Simulation summary

| Compound | Space group | Case | Theory | Remark | Result |
|---|---|---|---|---|---|
| MgCa4Sr | - | (110)-oriented slab, film thickness ~8 Å, plane indexed on the ordered lattice, Ba replacing the outermost Ca atoms | hybrid DFT (HSE06) | - | electronic DOS in a window of about ±0.2 eV centered on the Fermi energy 1.102 states/eV per atom |
| Cu2Ce2Mg | P4/mbm | (100) face, 3.9 Å thick | LDA (VWN) | - | electronic DOS in a window of about ±0.2 eV centered on the Fermi energy 4.387 states/eV per atom; spin polarization P close to the Fermi level 74.71 %; maximum site-projected spin moment 0.988 Bohr magnetons |
| CaSrSi4 | I-4m2 | (100) face, 6.5 Å thick | hybrid DFT (HSE06) | - | electronic DOS in a window of about ±0.2 eV centered on the Fermi energy 0.332 states/eV per atom |
| Au4Pd2Ba | I4/mmm | (100) face, 10.5 Å thick | DFT (r2SCAN) | - | electronic DOS in a window of about ±0.2 eV centered on the Fermi energy 0.334 states/eV per atom |
| LiNbO3-type ReLiO3 | - | - | HSE12 | - | electronic DOS in a window of about ±0.2 eV centered on the Fermi energy 0.345 states/eV per atom |
| Ga2AgSc2 | C2/m | - | hybrid DFT (HSE06) | - | electronic DOS in a window of about ±0.2 eV centered on the Fermi energy 0.386 states/eV per atom |
| La3Pd2CuIn3 | P-62m | (10-10) surface, 6.6 Å film | hybrid DFT (HSE06) | - | electronic DOS in a window of about ±0.2 eV centered on the Fermi energy 0.572 states/eV per atom |
| Ag3Pt2Sc3 | P-62m | - | r2SCAN+SOC | - | electronic DOS in a window of about ±0.2 eV centered on the Fermi energy 0.653 states/eV per atom |
| TiNb2Ga2 | - | (100) film, about 14 Å thick (on the ordered crystal's own axes), with In for the outermost Ga | hybrid DFT (HSE06) | - | electronic DOS in a window of about ±0.2 eV centered on the Fermi energy 0.395 states/eV per atom; spin polarization P close to the Fermi level 0.25 %; maximum site-projected spin moment 0.892 Bohr magnetons |
| Rh2Cr | P63/mmc | (0001) face, 12.7 Å thick | DFT (r2SCAN) | - | electronic DOS in a window of about ±0.2 eV centered on the Fermi energy 0.732 states/eV per atom |
| Ni2SeTe2 | P-1 | (001) face, 5.0 Å thick | r2SCAN+rVV10 | - | electronic DOS in a window of about ±0.2 eV centered on the Fermi energy 0.874 states/eV per atom |
| Sn4CuNiCa2 | Amm2 | (010) face, 4.4 Å thick | DFT (PBEsol) | - | electronic DOS in a window of about ±0.2 eV centered on the Fermi energy 0.581 states/eV per atom |
| Ga2Cu2Y | P4/nmm | (100) face, 4.0 Å thick | DFT (r2SCAN) | - | electronic DOS in a window of about ±0.2 eV centered on the Fermi energy 0.694 states/eV per atom |
| Cr3CN | Cmcm | (110) face, 10.5 Å thick | hybrid DFT (HSE06) | - | electronic DOS in a window of about ±0.2 eV centered on the Fermi energy 0.467 states/eV per atom |
| LaCuZnGa2 | I-4m2 | (100) surface, 4.3 Å film | r2SCAN+SOC | - | electronic DOS in a window of about ±0.2 eV centered on the Fermi energy 0.798 states/eV per atom |
| Sc4BBi2 | I4/mmm | - | DFT (PBEsol) | - | electronic DOS in a window of about ±0.2 eV centered on the Fermi energy 0.694 states/eV per atom; arithmetic mean of the Voigt and Reuss shear moduli 37.03 GPa; Young's modulus (Voigt–Reuss–Hill average) 94.59 GPa; elastic stiffness constant C11 160.3 GPa; elastic stiffness constant C12 22.88 GPa; elastic stiffness constant C13 25.79 GPa |
| Sr4Ba5 | I4/mmm | - | vdW-DF-cx | - | electronic DOS in a window of about ±0.2 eV centered on the Fermi energy 0.789 states/eV per atom |
| AgMoZr6 | C2/m | (100) face, 11.6 Å thick | r2SCAN+SOC | - | electronic DOS in a window of about ±0.2 eV centered on the Fermi energy 0.958 states/eV per atom |
| Nb2CSb | R-3m | (11-20) face, 11.4 Å thick | hybrid DFT (HSE06) | - | electronic DOS in a window of about ±0.2 eV centered on the Fermi energy 0.500 states/eV per atom |
| ScHf2N3 | P-3m1 | - | DFT (PBEsol) | - | electronic DOS in a window of about ±0.2 eV centered on the Fermi energy 0.249 states/eV per atom |
| Zr2ScMg | P4mm | (110) face, 4.5 Å thick | DFT (r2SCAN) | - | electronic DOS in a window of about ±0.2 eV centered on the Fermi energy 1.233 states/eV per atom |
| Y2SiS | I41/amd | (110) face, 9.9 Å thick | hybrid DFT (HSE06) | - | electronic DOS in a window of about ±0.2 eV centered on the Fermi energy 0.310 states/eV per atom |
| NiPtRu2 | R3m | (11-20) face, 8.0 Å thick | DFT (r2SCAN) | - | electronic DOS in a window of about ±0.2 eV centered on the Fermi energy 1.428 states/eV per atom |
| Zn3Ni2IrLa3 | P-62m | - | vdW-DF3-opt2 | - | electronic DOS in a window of about ±0.2 eV centered on the Fermi energy 0.635 states/eV per atom |
| ZrCl | P-3m1 | two-dimensional structure, 3L | r2SCAN+SOC | - | electronic DOS in a window of about ±0.2 eV centered on the Fermi energy 0.541 states/eV per atom |
| InY5Se4 | I4/m | (100) face, 9.2 Å thick | DFT (r2SCAN) | - | electronic DOS in a window of about ±0.2 eV centered on the Fermi energy 0.402 states/eV per atom |
| NbLi2F6 | P-31m | (10-10) face, 4.3 Å thick | hybrid DFT (HSE06) | - | electronic DOS in a window of about ±0.2 eV centered on the Fermi energy 0.550 states/eV per atom |
| Rh2MnSb | I4/mmm | - | hybrid DFT (HSE06) | - | electronic DOS in a window of about ±0.2 eV centered on the Fermi energy 0.245 states/eV per atom; spin polarization P close to the Fermi level 10.93 %; maximum site-projected spin moment 4.290 Bohr magnetons |
| VP4 | C2/c | (001) face, 8.1 Å thick | DFT (r2SCAN) | - | electronic DOS in a window of about ±0.2 eV centered on the Fermi energy 0.532 states/eV per atom |
| Fe2BaSi2 | I4/mmm | (100) face, 8.1 Å thick | DFT-LDA | - | electronic DOS in a window of about ±0.2 eV centered on the Fermi energy 0.936 states/eV per atom; spin polarization P close to the Fermi level -40.72 %; maximum site-projected spin moment 1.849 Bohr magnetons |
| Ga2PtMg6 | P-62m | - | DFT (PBEsol) | doubtful | electronic DOS in a window of about ±0.2 eV centered on the Fermi energy 0.340 states/eV per atom |
| Rh4Ru | R-3m | (10-11) face, 9.2 Å thick | r2SCAN+SOC | - | electronic DOS in a window of about ±0.2 eV centered on the Fermi energy 1.365 states/eV per atom |